Simulation summary

When CH4 adsorbed on hydroxylated bixbyite Y2O3(111), with 3.1 bridging OH per nm² (coverage 0.52 per nm², intact) is calculated with r²SCAN+rVV10, the shortest nonbonded distance from adsorbate H to surface Y is 3.07 Å and the largest change in C-H bond length on adsorption is 0.006 Å.